DFT results

C16H14N2O4S in P-1; r2SCAN+rVV10 shifted to the HSE06 gap; optical absorption edge at 1 μm⁻¹ (direct transitions only) 3.19 eV; computed onset–gap separation (E_onset − E_gap) 0.04 eV; optical absorption edge at 10 μm⁻¹ (direct transitions only) 4.50 eV; α at 589 nm (direct transitions only) 0.00 per μm; ideal PCE at 0.5 μm absorber thickness (direct transitions only) 1.4 %
monoclinic CrNO5Ta2 in Pc; r2SCAN+U; electron m* at 7° relative to the a–b plane normal 1.0 mₑ; electron effective mass along the b axis 1.6 mₑ; effective electron mass at 7° to the a direction 1.7 mₑ
tetragonal NbPdZr in P4/nmm; DFT (r2SCAN); mean net atomic charge of Zr from Bader analysis 1.36 e; mean net atomic charge of Nb from Bader analysis -0.31 e; mean net atomic charge of Pd from Bader analysis -1.05 e
Ac2GeF8 in C2; r2SCAN + spin-orbit coupling; electronic band gap at the r2SCAN+SOC level 4.85 eV
monoclinic C3H5N7O5 in P21; r2SCAN+rVV10; electron effective mass along the b axis 2.9 mₑ; me*[100] 10 mₑ
Er3Co2Ge4 in C2/m; DFT (r2SCAN) (remark: metallic, and in good metals electrons carry most of the heat); K/G 1.66; vl 4.49 km/s; shear wave velocity 2.60 km/s; mean acoustic wave velocity 2.88 km/s; Debye temperature 326 K; κph,min 0.78 W/m-K
tetragonal In2OY4 in I4/mmm; DFT (r2SCAN); abs. cross section per particle volume (small sphere in water, 400–700 nm) 24 μm²/μm³; abs. cross section per particle volume (small sphere in water, 700–1350 nm) 5.7 μm²/μm³
rhombohedral Cu9In2Sc in R-3m; DFT (r2SCAN); resistivity–mean free path product along the worst axis 13.2 ×10⁻¹⁶ Ω m²
hexagonal CaPt2 in P63/mmc; DFT (r2SCAN); nearest-neighbour spacing d(Pt–Pt) 2.66 Å; Ca–Pt nearest-neighbor distance 3.16 Å
CsAg(BF4)2 in R-3; DFT (r2SCAN); main component Vzz of the EFG tensor at B 0.073 ×10²¹ V/m²; electric field gradient asymmetry η at the boron nucleus 0.00; unsigned quadrupole coupling constant (QCC) of B 0.072 MHz; highest NQR transition frequency for B 0.036 MHz
PtTe2Se2 in C2/m; hybrid DFT (HSE06); computed fundamental gap including spin–orbit effects 0.00 eV
tetragonal La5SbTe4 in I4/mmm; r2SCAN+rVV10; PDOS(EF) of lanthanum 5d orbitals per eV per atom of La 0.87; PDOS(EF) of lanthanum 4f orbitals per eV per atom of La 0.21; PDOS(EF) of antimony 5s orbitals per eV per atom of Sb 0.003; PDOS(EF) of antimony 5p orbitals per eV per atom of Sb 0.088; PDOS(EF) of tellurium 5s orbitals per eV per atom of Te 0.004; PDOS(EF) of tellurium 5p orbitals per eV per atom of Te 0.073